LAK run on C (carbon), 2D sheet (remark: without LO-TO splitting) finished: highest zone-center phonon frequency = 1606 cm⁻¹
PET-OMAD-S (machine-learned potential) run on Cd3SSeTe [P3m1], -2% biaxial strain in the (11-20) plane finished: energy relative to the unstrained cell = 5.348 meV/atom, mean in-plane stress, positive in tension = -1.498 GPa
MACE-MPA-0+D3(BJ) (machine-learned potential) run on wurtzite InSb [P63mc], +1.6% biaxial strain in the (0001) plane, other dimensions held finished: energy relative to the unstrained cell = 5.710 meV/atom, mean in-plane stress, positive in tension = 1.581 GPa
LDA run on Pd₂ScHg [Fm3̄m, no. 225] finished: density = 11.50 g/cm³, mean distance to the nearest neighbour = 2.780 Å, lattice constant a = 6.421 Å, mean distance from the Sc site to its 8 nearest neighbours = 2.780 Å
PBE+D3(BJ) run on 1T-tantalum disulfide, 8 GPa finished: lattice constant a = 3.245 Å, lattice constant c = 5.436 Å, density = 8.209 g/cm³, mean distance to the nearest neighbour = 2.438 Å, shortest distance from S to its first shell of neighbours = 2.438 Å, longest distance from S to its first shell of neighbours = 2.438 Å [expt.: TaS2 (1T, P-3m1) at ambient pressure: a = 3.365, c = 5.853 Å (subcell, modified by charge density waves); TaS2 (1s, P-3m1) at ambient pressure: density = 7.16 g/cm³ (x-ray)]
r2SCAN run on halite (sodium chloride) finished: density = 2.227 g/cm³, mean distance to the nearest neighbour = 2.793 Å, lattice constant a = 5.586 Å, mean distance from the Na site to its 6 nearest neighbours = 2.793 Å [expt.: density = 2.165 g/cm³ (halite, 298 K), a = 5.65 Å]
r2SCAN+rVV10 run on SbTaF8 [Cmmm] finished: calculated smallest direct gap = 2.725 eV
r2SCAN run on GeSb2Te4 [R-3m], -2.4% biaxial strain in the (0001) plane (remark: doubtful) finished: density of states within about 0.2 eV of the Fermi level = 0.341 states/eV per atom
MACE-MPA-0 (machine-learned potential) run on Ag2P2S3Te3 [Cm] finished: lowest optical phonon at the zone centre (negative if imaginary) = 16.97 cm⁻¹
WC run on MoCrB4 [P6/mmm], +2.25% uniaxial strain along [1-100] finished: net magnetic moment = 0.00 μB per atom
r2SCAN+D3(BJ) run on ordered SnSe₁.₂₅S₀.₇₅ [Cm, no. 8] finished: mean electron effective mass = 0.36 electron masses
PBEsol+D3(BJ) run on Cd₂HgTe₃ [P3m1, no. 156] finished: volume = 32.7 Å³ per atom